Simulation summary

| formula | space group | system | method | remark | result |
|---|---|---|---|---|---|
| Pt2La3Si4(110) surface | No. 12 | film 7.8 angstroms in thickness | r²SCAN+SOC | - | workfunction 3.45 eV |
| GaIn3TeSe3 | No. 8 | sulfur dopant on a tellurium site (next to 3 In), substituted fraction x = 1/6 | r²SCAN+D3(BJ)-ATM | doubtful: it includes the strain energy of another functional's geometry | substitution energy -0.93 eV |